CuNi(TeO3)2 (P21/c)
functional: r2SCAN+U
remark: the magnetic order is undecided
magnetic moment: 0.00 μB/atom

Rb2NaTlF6 (Fm-3m)
functional: r2SCAN0
calculated least direct gap: 7.04 eV
density: 5.09 g/cm³
energy above competing phases: -29 meV/atom

Nb5SiB2 (I4/mcm)
functional: r²SCAN
magnetic moment: 0.00 μB/atom

Sc4ZrSi5 (Cmcm)
functional: GGA-PBE
volume: 18.1 Å³/atom